Computed values

Calculations on the Ga_In defect (site 2 of 2) in Al3In2BAs6 in Cm (1 of 6 replaced) with PBEsol+D3(BJ) (remark: doubtful: it includes the strain energy of another functional's geometry) yield a substitution energy of -0.44 eV. Calculations on a (100) slab of AlNiCoRu in I-4m2 (5.4 Å thick film) with PBEsol yield a net moment of 0.60 μB/atom.